PbO (lead(II) oxide) in Fm-3m; SevenNet-0 (machine-learned potential); energy of formation -0.98 eV per atom [observed: PbO (α, red, tetragonal, P4/nmm): formation enthalpy = -218.99 kJ/mol (298.15 K)]
TaNbSe3Te in P3m1; rVV10; energy of formation -0.64 eV per atom